TaIr$_5$ (100) [Cmmm], t$_{film}$ = 5.8 Å / HSE12s / density of states within about 0.2 eV of the Fermi level 0.794 states/eV per atom
La$_3$CoGa$_3$Ge$_2$ [P$\bar{6}$2m] / r²SCAN / density of states within about 0.2 eV of the Fermi level 0.375 states/eV per atom / spin polarisation near the Fermi level 22.48 % / largest spin moment on one atom 0.824 μB
MgLa$_2$N$_2$ (100) [I4/mmm], t$_{film}$ = 9.3 Å / r²SCAN / density of states within about 0.2 eV of the Fermi level 0.477 states/eV per atom
LaPtGa$_2$Al (100) [Imm2], t$_{film}$ = 4.3 Å / rev-vdW-DF2 / density of states within about 0.2 eV of the Fermi level 0.873 states/eV per atom
Ta$_2$WMn (110) [P4/mmm], t$_{film}$ = 4.4 Å / GGA-PBEsol / density of states within about 0.2 eV of the Fermi level 1.380 states/eV per atom / spin polarisation near the Fermi level -17.84 % / largest spin moment on one atom 1.392 μB
BiSb$_2$Te$_4$ [R$\bar{3}$m], 2D sheet, 2-layer / rVV10 / density of states within about 0.2 eV of the Fermi level 0.431 states/eV per atom
LaNiAgSi$_2$ (100) [P4/nmm], t$_{film}$ = 6.3 Å / GGA-PBEsol (remark: doubtful) / density of states within about 0.2 eV of the Fermi level 0.740 states/eV per atom
HfWO4 [Cmmm] / OFR2 / density of states within about 0.2 eV of the Fermi level 0.744 states/eV per atom
LaIrSn$_3$, (100)-oriented film, around 10 Å in thickness, indices relative to the ordered structure's axes, outermost Sn exchanged for Cd / HSE12 / density of states within about 0.2 eV of the Fermi level 0.315 states/eV per atom
Co$_2$AlGe$_2$ [P$\bar{3}$m1] / GGA-PBEsol / density of states within about 0.2 eV of the Fermi level 0.374 states/eV per atom
Ta$_3$W$_2$Mo [P2/m] / vdW-DF3-opt2 / density of states within about 0.2 eV of the Fermi level 0.712 states/eV per atom
Hf$_2$AlC MAX phase (11$\bar{2}$0), t$_{film}$ = 8.1 Å / vdW-DF3-opt2 / density of states within about 0.2 eV of the Fermi level 0.732 states/eV per atom
NiFe$_2$Se$_4$ (110) [C2/m], t$_{film}$ = 9.9 Å / GGA-PBEsol / density of states within about 0.2 eV of the Fermi level 0.678 states/eV per atom / spin polarisation near the Fermi level -18.70 % / largest spin moment on one atom 2.071 μB
Ti$_5$In$_2$Sn (100) [I4/mmm], t$_{film}$ = 8.3 Å / HSE / density of states within about 0.2 eV of the Fermi level 0.768 states/eV per atom
Ru3Pt2Ni [P3m1], (11-20) surface, 6.8 Å film / HISS / density of states within about 0.2 eV of the Fermi level 0.701 states/eV per atom
Co$_2$AlSi (110) [P4/mmm], t$_{film}$ = 15.2 Å / r²SCAN / density of states within about 0.2 eV of the Fermi level 0.519 states/eV per atom
TiSnSe$_2$Te$_2$ [P2/m] / r2SCAN+rVV10 / density of states within about 0.2 eV of the Fermi level 0.323 states/eV per atom
Cu$_5$Al, (10$\bar{1}$0)-oriented film, ~8 Å thick ({11-20} of the parent hexagonal lattice) / r²SCAN / density of states within about 0.2 eV of the Fermi level 0.316 states/eV per atom
NbPtSi (010) [Pnma], t$_{film}$ = 9.5 Å / LDA / density of states within about 0.2 eV of the Fermi level 0.764 states/eV per atom
Co$_2$GaGe$_2$ (0001) [P$\bar{3}$m1], t$_{film}$ = 14.1 Å / r2SCAN+rVV10 / density of states within about 0.2 eV of the Fermi level 0.397 states/eV per atom
Ta5NbW6 [Immm], (001) surface, 20.4 Å film / LDA / density of states within about 0.2 eV of the Fermi level 0.768 states/eV per atom
Sc$_4$Zn$_3$Si (10$\bar{1}$0) [R$\bar{3}$m], t$_{film}$ = 4.0 Å / r²SCAN / density of states within about 0.2 eV of the Fermi level 0.847 states/eV per atom
Nb$_8$V$_2$Mo (100) [C2/m], t$_{film}$ = 22.6 Å / HSEsol / density of states within about 0.2 eV of the Fermi level 1.014 states/eV per atom
WAs [I4$_1$md] / r²SCAN / density of states within about 0.2 eV of the Fermi level 0.591 states/eV per atom / mean Fermi velocity 4.289 10⁵ m/s
Zr$_2$Ta$_2$MoC$_5$ (010) [Imm2], t$_{film}$ = 4.5 Å / r2SCAN+rVV10 (remark: doubtful) / density of states within about 0.2 eV of the Fermi level 0.311 states/eV per atom
Hf3Si [Pm-3m], (111) surface, 7.3 Å film / r2SCAN+SOC / density of states within about 0.2 eV of the Fermi level 1.132 states/eV per atom
Ti$_2$As (001) [I4/mmm], t$_{film}$ = 21.1 Å / GGA-PBEsol / density of states within about 0.2 eV of the Fermi level 0.914 states/eV per atom
Sc$_3$Mo$_4$ (100) [I4/mmm], t$_{film}$ = 7.9 Å / GGA-PBEsol / density of states within about 0.2 eV of the Fermi level 1.499 states/eV per atom
Sc3HfCu2 [P4/mmm], (110) surface, 9.0 Å film / HSE / density of states within about 0.2 eV of the Fermi level 0.702 states/eV per atom
Ca2Rh [I4/mcm], (101) surface, 4.6 Å film / HSE / density of states within about 0.2 eV of the Fermi level 0.488 states/eV per atom
TiRh5Ga4 [P4/mmm] / HSE12s / density of states within about 0.2 eV of the Fermi level 0.217 states/eV per atom
MgPtPd$_4$ (010) [Cmmm], t$_{film}$ = 17.4 Å / GGA-PBEsol / density of states within about 0.2 eV of the Fermi level 1.083 states/eV per atom